BeZnSi2P4 [I-4], Ga substituting for Zn, 1 in 4 | DFT-r2SCAN | substitution energy E_sub 0.91 eV